First-principles data

Formula; Symmetry; System; Method; Remark; Result; experimental value
triclinic Ag2BiIO6; #2; -; r²SCAN+rVV10; -; net spin moment 0.0 μB per atom; -
triclinic IrTaO5; #2; -; r²SCAN+rVV10; -; mean atomic volume 11 Å³/atom; -
orthorhombic FeCo2Pd3; #65; double counting: fixed, bands: pbesol, kelvin: 600; PBEsol+DMFT at 600 K with a fixed double counting, paramagnetic; -; "charge gap of the paramagnetic DMFT solution 0.0 eV; maximum persistent local magnetic moment along one axis in the paramagnetic state (DMFT) 2.88 Bohr magnetons; largest unscreened (instantaneous) local moment along one axis within DMFT 3.01 Bohr magnetons"; -
monoclinic Bi2O(SO4); #12; -; r²SCAN+rVV10; -; computed direct band gap 0.45 eV; -
trigonal CuFeGaRhO5; #156; -; r²SCAN+U+rVV10; -; "theoretical density 6.23 g/cm3; energy above the lowest-energy combination of other phases 51 meV/atom"; -
Cu2MgSiS4; Pmn21; -; r2SCAN; -; "shear modulus 31 GPa; Young's modulus 83 GPa"; -
CsCl-type strontia; -; -; r²SCANh; -; computed bandgap energy 4.1 eV; SrO (Fm-3m): band gap = 5.8 eV
Si3As2S3; C2; -; r2SCAN; -; computed direct band gap 2.49 eV; -
monoclinic MnAl3N4; #8; -; r2SCAN; -; E_form -1.3 eV per atom; -
orthorhombic MgCoC; #65; -; r2SCAN; -; E_form 0.3 eV per atom; -
hexagonal Cr5Si3; #193; -; r2SCAN; -; "shear modulus 123 GPa; Young's modulus 293 GPa"; -
orthorhombic NiVO(AsO4); #62; -; r²SCAN+U; -; net spin moment 0.0 μB per atom; -
monoclinic rubidium ferrite; #14; -; the RPA on the spins' coupling (on r²SCAN+U's orbitals); -; FM stabilisation energy in the random-phase approximation (RPA) -326 meV per magnetic atom; -
CaCuVOF6; Ima2; -; r2SCAN; -; E_form -3.0 eV per atom; -
triclinic BiInNbTe5; #1; -; r²SCAN+rVV10; the magnetic order is undecided; net spin moment 0.0 μB per atom; -
rhombohedral Be4P2S; #166; -; HSE06; -; computed bandgap energy 0.0 eV; -
trigonal ZnNi2ZrO5; #143; -; r²SCAN+U; -; E_form -2.1 eV per atom; -
hexagonal CdGaAsO; #173; -; r²SCAN+rVV10; -; computed direct band gap 1.13 eV; -
Nb3Mn; Pm-3n; double counting: fixed, bands: pbesol, kelvin: 300; PBEsol+DMFT at 300 K with a fixed double counting; -; magnetic-ion character at the poorer band edge in DMFT, set to 0 if gapless or if a wide band determines the gap 0.00 %; -
triclinic Sb2SiSe7; #1; -; r²SCAN+rVV10; -; mean atomic volume 29 Å³/atom; -
trigonal indium(I) oxide; #164; -; r2SCAN; -; E_form -0.7 eV per atom; -
LaHfSbO6; P21/c; -; r²SCAN+rVV10; -; mean atomic volume 13 Å³/atom; -
orthorhombic VPdGe; #62; -; PBEsol; -; bulk modulus B0 162 GPa; -
hexagonal Be3Al2B3P3O18; #190; -; HSE06; -; "Young's modulus E from the HSE06 hybrid functional 266 GPa; shear modulus (HSE06) 104 GPa; bulk modulus K at the HSE06 level 200 GPa; specific modulus 94.8 GPa cm³/g"; -
K4CdO3; Imm2; -; a fit to the RPA's screening (on r²SCAN's bands); -; screening wavenumber 1.26 Å⁻¹; -
triclinic NiCr3O6; #2; -; r²SCAN+U; -; E_form -2.0 eV per atom; -
monoclinic Fe2GaCrO6; #8; -; r2SCAN; -; mean atomic volume 11 Å³/atom; -
tetragonal Be2O(CN2); #115; -; r²SCAN+rVV10; -; "theoretical density 2.47 g/cm3; cohesive energy Ec 6.00 eV per atom"; -
monoclinic BiGaO2; #4; -; r²SCAN+rVV10; -; "theoretical density 8.42 g/cm3; energy above the lowest-energy combination of other phases 116 meV/atom; cohesive energy Ec 4.34 eV per atom; total density of states (TDOS) at EF 0.10 per eV per atom"; -
monoclinic Cs4MnFe3O8; #11; -; HSE06; -; net spin moment 0.0 μB per atom; -
cubic La3InO6; #206; -; r2SCAN; -; mean atomic volume 17 Å³/atom; -
Ra4ThMo2O12; R-3m; -; r2SCAN; -; computed bandgap energy 2.8 eV; -